According to DFT-LDA, Zr2PtIrSi2 (space group Pmn2_1) has a formation enthalpy of -1.21 eV per atom. At the vdW-DF-C09 level, PdGeS4 (space group P2/m) (pressure: 2 GPa) shows a V/N of 17.9 A^3/atom. According to vdW-DF3-opt1, Y2ScInN4 (space group P4/mmm) (remark: without LO-TO splitting) has a highest-frequency Γ mode without LO–TO splitting of 493 1/cm. According to PET-OMat-S (machine-learned potential), MoPt3 (space group P6_3/mmc) has a formation enthalpy of -0.24 eV per atom.